First-principles data

Crystal & Symmetry & lab value & Functional & Result \\
\hline
FeAgCsF$_{6}$ & C2/c & - & r²SCAN+U & maximum altermagnetic splitting ΔE$_{max}$ 0.19 eV; average altermagnetic (AM) splitting of opposite-spin bands 0.050 eV; energy gain of the most stable altermagnetic configuration over the lowest non-altermagnetic one 44.0 meV per magnetic atom \\
AsH$_{4}$Cl$_{2}$P & P1 & - & DFT-r2SCAN & formation energy from the elements -0.24 eV/atom \\
IrSnBr & P2$_{1}$3 & - & DFT-HSE06 & calculated minimum direct band gap 1.97 eV \\
titanium(IV) oxide & C2/m & TiO2 (anatase, I41/amd): band gap 3.28 eV (commercial powder, 9 m2/g) & r²SCANh & calculated band gap E$_{g}$ 4.26 eV \\
Mg$_{2}$BaSi$_{2}$ & I4/mmm & - & DFT-r2SCAN & ρ$_{calc}$ 3.38 g cm⁻³; decomposition energy ΔE$_{d}$ (compound minus competing phases) -10 meV/atom; E$_{coh}$ 3.36 eV/atom; N(E$_{F}$) 0.15 per eV per atom \\
Li$_{5}$NaB$_{2}$N$_{4}$ & Cmcm & - & DFT-r2SCAN & average volume per atom 9.9 A^3/atom \\
Li3Fe3Te2O12 & P2 & - & DFT-r2SCAN & calculated band gap E$_{g}$ 1.25 eV \\
FeAgCs$_{2}$Br$_{6}$ & Fm$\bar{3}$m & - & r²SCAN+U & ρ$_{calc}$ 4.76 g cm⁻³; decomposition energy ΔE$_{d}$ (compound minus competing phases) 9 meV/atom \\
Li2FeO3 & P31 & - & r²SCAN+U & magnetization M 0.67 μB/atom \\
Zn$_{4}$PtRhNi$_{2}$ & I4/mmm & - & DFT-r2SCAN & average volume per atom 12.6 A^3/atom \\
RbAgF6 & R-3 & - & DFT-HSE06 & calculated minimum direct band gap 3.68 eV \\
Fe3Cr8S16 & P-4m2 & - & DFT-r2SCAN & average volume per atom 18.2 A^3/atom \\
Rb2CrMoF6 & Fm-3m & - & DFT-PBE & average volume per atom 16.9 A^3/atom \\
Al$_{2}$SmLa$_{3}$ & Pmc2$_{1}$ & - & DFT-PBEsol & energy to promote an f electron to empty band states (Hubbard-I limit) 5.4 eV \\
Al3BN4 & Pm & - & DFT-HSE06 & calculated band gap E$_{g}$ 5.66 eV \\
Al$_{8}$Pd$_{9}$Sr$_{2}$ & R$\bar{3}$m & - & DFT-PBE & ρ$_{calc}$ 6.79 g cm⁻³; decomposition energy ΔE$_{d}$ (compound minus competing phases) 95 meV/atom; E$_{coh}$ 4.12 eV/atom; N(E$_{F}$) 0.40 per eV per atom \\
EuICl & P4/nmm & - & r²SCAN+rVV10 & largest site-resolved magnetic moment 6.89 μ_B; magnetization 0.90 T; E(lowest non-FM order) − E(FM) 1.1 meV per magnetic atom \\
Ni$_{5}$SrP$_{3}$ & Cmcm & - & DFT-r2SCAN & ρ$_{calc}$ 6.52 g cm⁻³; decomposition energy ΔE$_{d}$ (compound minus competing phases) -20 meV/atom; E$_{coh}$ 4.68 eV/atom; N(E$_{F}$) 0.49 per eV per atom \\
BaWSiN4 & I-4 & - & DFT-HSE06 & average volume per atom 17.9 A^3/atom \\
AuBa$_{3}$ & P6$_{3}$/mcm & - & DFT-r2SCAN & formation energy from the elements -0.41 eV/atom \\
FeLu$_{3}$Na$_{2}$K$_{2}$O$_{8}$ & C2/m & - & r²SCAN+U & magnetization M 0.00 μB/atom \\
TlZr$_{2}$N MAX phase & - & - & r²SCAN+rVV10 & magnetization M 0.00 μB/atom \\
HgPb$_{3}$Br$_{6}$ & P$\bar{3}$m1 & - & r²SCAN+rVV10 & average volume per atom 35.0 A^3/atom \\
K$_{3}$NiO$_{4}$ & P$\bar{1}$ & - & r²SCAN+U & formation energy from the elements -1.20 eV/atom \\